First-principles data

optB88-vdW predicts that MoSi2-type Hf2Cu in I4/mmm has a formation energy of -0.18 eV per atom.